DFT results

Within r²SCAN shifted to the HSE06 gap, KGaGe (P-6m2, #187) is found to have an ordinary index no at 589 nm (E ⊥ c) of 2.95 and a c-axis refractive index at 589 nm of 2.43.
C21H15N3O (P-1, #2) was studied in r²SCAN+rVV10 shifted to the HSE06 gap, where its refractive index at 589 nm in a direction 27° from the b axis equals 1.64, its refractive index at 589 nm at 23° to the c axis equals 2.06 and its refractive index for 589 nm light polarised at an angle of 32° to the a-axis equals 2.41.
NaLiTeCl6 (P-31c, #163) was studied in r²SCAN+rVV10 shifted to the HSE06 gap, where its ordinary index no at 589 nm (E ⊥ c) equals 2.17 and its c-axis refractive index at 589 nm equals 2.14.
BaSc2Te4 (Cmcm) was studied in r²SCAN+rVV10 shifted to the HSE06 gap, where its na(589 nm) equals 3.82, its nb(589 nm) equals 3.67 and its c-axis refractive index at 589 nm equals 3.98.